In$_{2}$NSb (space group R3m) was studied in DFT (LDA), where its average volume per atom equals 23.4 Å³/atom.